First-principles data

According to r2SCAN meta-GGA, the (010) surface of Sc2CuGe2 in C2/m (8.1 Å film) has a work function φ of 4.04 eV.
According to r²SCAN+D3(BJ)-ATM, a Pd$_2$P(111) slab in Fm-3m, No. 225 (9.8 Å thick film) has a work function φ of 4.33 eV.